{"compound": "BaPd2Sb2", "space_group": "P4/nmm, tetragonal", "method": "r2SCAN", "density [g/cm³]": 8.03}
{"compound": "Cu2Mg(PO4)2", "space_group": "C2, monoclinic", "method": "r2SCAN", "density [g/cm³]": 3.99}
{"compound": "tetragonal Sr2ZnMoO6", "method": "r2SCAN", "density [g/cm³]": 5.79}
{"compound": "Sr2Ga3Si", "space_group": "P-6m2", "method": "r2SCAN", "density [g/cm³]": 4.61}